First-principles data

According to r2SCAN, MgS in F$\bar{4}$3m, no. 216 has a hydrostatic piezoelectric coefficient of 0.0 pC/N, a largest piezoelectric shear coefficient of 9.4 pC/N and a largest coupling of a shear thickness vibration of 4.9 %.